Computed values

Compound & Case & Method & Remark & Result \\
\hline
one Rh atom replacing one Si atom 4.5 Å under the Si-terminated (111) face of CoSi$_2$ & - & r2SCAN+rVV10 on rescaled rev-vdW-DF2 geometries & the same calculation in rev-vdW-DF2 missed its lab check on pure metals; the thin clean slab is slightly more stable with its upper planes slid & substitution energy E$_{sub}$ (Rh on the Si site, elemental solid reference states) 0.37 eV; segregation energy E$_{seg}$ with respect to the same type of site at a depth of 6.1 Å (negative if this site is favoured) -0.02 eV \\
Mo$_3$Si(110) slab containing one Si_Mo antisite defect 1.5 Å from its Si-terminated surface & relaxed Si position: off-site & r2SCAN+rVV10 on rescaled rev-vdW-DF2 geometries & the same calculation in rev-vdW-DF2 missed its lab check on pure metals & substitution energy E$_{sub}$ (Si on the Mo site, elemental solid reference states) 0.53 eV; segregation energy E$_{seg}$ with respect to the same type of site at a depth of 4.1 Å (negative if this site is favoured) -0.63 eV \\
single Br dopant replacing a host atom 2.1 Å under the Mo(110) surface & - & RPBE on rescaled rev-vdW-DF2 geometries & the same calculation in rev-vdW-DF2 missed its lab check on pure metals & E$_{sub}$ (Br from HBr(g) − ½H$_2$(g), Mo to Mo(s)) 4.33 eV; segregation energy E$_{seg}$ with respect to the same type of site at a depth of 4.4 Å (negative if this site is favoured) 0.24 eV \\
single Pt-for-Si substitution 0.3 Å under the mixed Ni–Si termination of NiSi(111) & lattice parameters b < a < c & BEEF-vdW on rescaled rev-vdW-DF2 geometries & the same calculation in rev-vdW-DF2 missed its lab check on pure metals & substitution energy E$_{sub}$ (Pt on the Si site, elemental solid reference states) 0.38 eV; segregation energy E$_{seg}$ with respect to the same type of site at a depth of 4.9 Å (negative if this site is favoured) -0.84 eV \\
single O-for-Si substitution 3.0 Å under the mixed Co–Si termination of CoSi(100) & relaxed O position: off-site & r2SCAN+rVV10 on rescaled rev-vdW-DF2 geometries & the same calculation in rev-vdW-DF2 missed its lab check on pure metals; the slab may have a lower magnetic state; the clean slab may be magnetic & ΔE for host + H$_2$O(g) → host with O replacing one Si + H$_2$(g) + Si(s) 3.57 eV \\
Si-terminated TaSi$_2$(10$\bar{1}$2) with one Ta atom 4.2 Å below the surface replaced by Cl & relaxed Cl position: off-site & rev-vdW-DF2 & this method missed its lab check on pure metals & E$_{sub}$ (Cl from HCl(g) − ½H$_2$(g), Ta to Ta(s)) 5.30 eV \\
W in place of one Si atom 0.6 Å below the Si-terminated hexagonal MoSi2(10-11) surface & - & RPBE on rescaled rev-vdW-DF2 geometries & the same calculation in rev-vdW-DF2 missed its lab check on pure metals & substitution energy E$_{sub}$ (W on the Si site, elemental solid reference states) 2.07 eV; segregation energy E$_{seg}$ with respect to the same type of site at a depth of 4.5 Å (negative if this site is favoured) -0.37 eV \\
Rh(211) (stepped surface) with O on one top-plane Rh site & relaxed O position: off-site & r2SCAN+rVV10 on rescaled rev-vdW-DF2 geometries & the same calculation in rev-vdW-DF2 missed its lab check on pure metals; the slab may have a lower magnetic state & ΔE for host + H$_2$O(g) → host with O replacing one Rh + H$_2$(g) + Rh(s) 0.55 eV; segregation energy E$_{seg}$ with respect to the same type of site at a depth of 4.5 Å (negative if this site is favoured) -3.08 eV \\
C54-TiSi$_2$(111) slab with one B atom substituted at the Ti site 1.0 Å below its Si-terminated surface & lattice parameters a < b < c, B moves off the lattice site on relaxation & rev-vdW-DF2 & this method missed its lab check on pure metals; the clean surface is partly reconstructed; a host atom moved far off its site & reaction energy of B-for-Ti substitution by BH$_3$ gas, with 3/2 H$_2$(g) and solid Ti as by-products 1.92 eV \\
single Co dopant replacing a host atom 2.1 Å under the Ru(0001) surface & - & BEEF-vdW on rescaled rev-vdW-DF2 geometries & the same calculation in rev-vdW-DF2 missed its lab check on pure metals; its moment differs between functionals, so its structure may too & energy of substituting an atom from ferromagnetic solid cobalt for ruthenium, with the removed atom going to solid ruthenium 0.41 eV \\
Pt in place of one Ir atom in the top plane of the stepped Ir(211) surface & - & BEEF-vdW on rescaled rev-vdW-DF2 geometries & the same calculation in rev-vdW-DF2 missed its lab check on pure metals & substitution energy E$_{sub}$ (Pt on the Ir site, elemental solid reference states) -0.59 eV; segregation energy E$_{seg}$ with respect to the same type of site at a depth of 4.6 Å (negative if this site is favoured) -0.88 eV \\
single O-for-Ti substitution 0.2 Å under the mixed Si–Ti termination of Ti$_5$Si$_3$(0001) & relaxed O position: off-site & r2SCAN+rVV10 on rescaled rev-vdW-DF2 geometries & the same calculation in rev-vdW-DF2 missed its lab check on pure metals; the slab may have a lower magnetic state & ΔE for host + H$_2$O(g) → host with O replacing one Ti + H$_2$(g) + Ti(s) -1.58 eV \\
single Sb dopant replacing a host atom 4.1 Å under the Cu(111) surface & - & RPBE on rescaled rev-vdW-DF2 geometries & the same calculation in rev-vdW-DF2 missed its lab check on pure metals & reaction energy of Sb-for-Cu substitution by SbH$_3$ gas, with 3/2 H$_2$(g) and solid Cu as by-products -0.39 eV \\
RuAl(110) slab with one Br atom substituted at the Al site 2.1 Å below its Al/Ru-terminated surface & - & r2SCAN+rVV10 on rescaled rev-vdW-DF2 geometries & the same calculation in rev-vdW-DF2 missed its lab check on pure metals; the slab may have a lower magnetic state & E$_{sub}$ (Br from HBr(g) − ½H$_2$(g), Al to Al(s)) 4.78 eV; segregation energy E$_{seg}$ with respect to the same type of site at a depth of 4.2 Å (negative if this site is favoured) 0.06 eV \\
Mo in place of one W atom 5.1 Å below the Si-terminated tetragonal WSi2(112) surface & - & RPBE on rescaled rev-vdW-DF2 geometries & the same calculation in rev-vdW-DF2 missed its lab check on pure metals & substitution energy E$_{sub}$ (Mo on the W site, elemental solid reference states) -0.48 eV \\
C in place of one Al atom in the top plane of the Al-terminated Al3Ta(110) surface & C relaxes off the site & BEEF-vdW on rescaled rev-vdW-DF2 geometries & the same calculation in rev-vdW-DF2 missed its lab check on pure metals & substitution energy of C for Al (C referenced to gas-phase CH$_4$ minus 2 H$_2$, Al to solid Al) 3.55 eV; segregation energy E$_{seg}$ with respect to the same type of site at a depth of 5.3 Å (negative if this site is favoured) -0.51 eV \\